First-principles data

r2SCAN+rVV10 predicts that H9 Ir2 O8 Th6 in P4/m has a formation energy from the elements of -2.29 eV atom⁻¹.

r2SCAN+rVV10 gives Y2PtGeRu2O12 in P312 a largest local moment of 1.55 Bohr magnetons, a μ$_{0M}$ of 0.00 T and a min(E$_{non}$-FM) − E$_{FM}$ of -21 meV per magnetic atom.

DFT-r2SCAN gives S6 Sc1 Tm3 in F222 a density of 5.17 g/cc and an energy above the lowest-energy combination of other phases of 3 meV/atom.

r2SCAN+rVV10 predicts that Al2 Ga1 Mo1 Te6 in P1 has a calculated bandgap energy of 0.33 eV.

r2SCAN+rVV10 predicts that In1 Sb1 Te1 in R$\bar{3}$m has a net spin moment of 0.00 μB per atom.

DFT-HSE06 predicts that Fe$_{2}$Re$_{4}$O$_{16}$(O$_{2}$)·12H$_{2}$O in P$\bar{1}$ has a calculated bandgap energy of 2.88 eV.

r2SCAN+U predicts that Ba1 Fe2 O6 Ti1 in P3m1 has a density of 5.48 g/cc and an energy above the lowest-energy combination of other phases of 36 meV/atom.

r2SCAN+U gives Fe4Mo3O15 in R3 (remark: the magnetic order is undecided) a net spin moment of 0.00 μB per atom.

r2SCAN+rVV10 predicts that CuC5 in Cmmm has a density of 2.57 g/cc, an energy above the lowest-energy combination of other phases of 295 meV/atom, a cohesive energy (E$_{coh}$) of 6.82 eV atom⁻¹ and a total density of states (TDOS) at E$_{F}$ of 0.10 per eV per atom.

DFT-HSE06 predicts that Al1 F3 in R3 has a calculated bandgap energy of 8.61 eV. Experimentally, Al1 F3 (R-3c) has a band gap of 11.0 eV (approximate value).

DFT-r2SCAN predicts that Cu2 F1 O2 Rh1 in C2/m has a formation energy from the elements of -0.93 eV atom⁻¹.

DFT-HSE06 predicts that ordered BeZr$_{0.5}$Ti$_{0.5}$O$_{3}$ in R$\bar{3}$ has a calculated smallest direct gap of 4.76 eV and a calculated band gap with SOC of 4.54 eV.

G₀W₀@r2SCAN, before the exciton predicts that La2 O7 Sr1 W1 in P2$_{1}$/c has a calculated G₀W₀ quasiparticle gap (excitonic effects neglected) of 5.12 eV.

DFT-r2SCAN predicts that Zn2Os2O7 in I4122 has a B$_{0}$ of 164 GPa.

DFT-r2SCAN gives Al2 Mn3 in R3 a calculated bandgap energy of 0.00 eV.

DFT-r2SCAN predicts that Ge3 N4 in P2$_{1}$/m has a density of 4.91 g/cc, an energy above the lowest-energy combination of other phases of 402 meV/atom and a cohesive energy (E$_{coh}$) of 4.16 eV atom⁻¹. When Ge3 N4 (phase not stated) is measured, the density is 5.2 g/cm³.